Computed values

Sn6NiBa2 [P-3m1]
functional: r2SCAN meta-GGA
remark: metallic, and in good metals electrons carry most of the heat
bulk/shear modulus ratio: 1.71
longitudinal wave speed cL: 2.95 km/s
S-wave velocity VS: 1.69 km/s
Debye-averaged speed of sound: 1.88 km/s
Debye temperature θD: 181 K
theoretical minimum κL: 0.37 W m-1 K-1

MoPd6Pt [Amm2]
functional: r2SCAN meta-GGA
molybdenum electric field gradient (Vzz): -4.53 ×10²¹ V/m²
Mo-site field-gradient asymmetry parameter: 0.38
abs(CQ) for Mo: 2.41 MHz
frequency of the uppermost Mo NQR line: 0.704 MHz